First-principles data

Q: What does PBEsol+SOC give for tetragonal Ge$_2$Si (space group I-4m2) (+4.5% shear strain between [001] and [110]) (remark: doubtful: the gap is so narrow that the bands may be crossed or inverted)?
A: The computed band gap is 0.08 eV.

Q: What does HSEsol give for Nb4N5 (space group I4/m) (+1.5% uniaxial strain along [100])?
A: The computed band gap is 0.00 eV.